Calculated properties

With RPBE, we obtain for RhPt$_{3}$Sb$_{4}$ (P$\bar{3}$m1, no. 164) (slab: large) (remark: −0.32 eV on another face) an E$_{ad}$ of S using RPBE of -0.01 eV.

With RPBE, we obtain for PdCu$_{5}$Sb$_{3}$(001) (Pmmn, no. 59) (slab: large) an E$_{ad}$ of S using RPBE of -0.26 eV.

Calculations on IrAu$_{7}$Zn$_{8}$Sn$_{8}$(110) (P$\bar{4}$2m, no. 111) with RPBE (remark: relaxed again to a volume 8% larger than its try's) yield an E$_{ad}$ of S using RPBE of -0.64 eV.

With RPBE, we obtain for Pd$_{2}$Cu$_{9}$Au$_{2}$Zn$_{3}$Sb$_{2}$(001) (I4/mmm, no. 139) (slab: large) an E$_{ad}$ of S using RPBE of 0.37 eV.

With RPBE, we obtain for AgHg(001) (P4/nmm, no. 129) (slab: large) (remark: relaxed again to a c axis 7% longer than its try's) an E$_{ad}$ of S using RPBE of 0.55 eV.

With RPBE, we obtain for NiPtSn(0001) (P6$_{3}$/mmc, no. 194) an E$_{ad}$ of S using RPBE of -0.20 eV.

Calculations on the (0001) surface of Hf2Bi2N (R-3m) with RPBE yield an E$_{ad}$ of S using RPBE of 1.44 eV.

Calculations on the (001) surface of Ag18AuHg3In6 (C2/m) with RPBE (remark: relaxed again to a c axis 12% longer than its try's) yield an E$_{ad}$ of S using RPBE of 0.62 eV.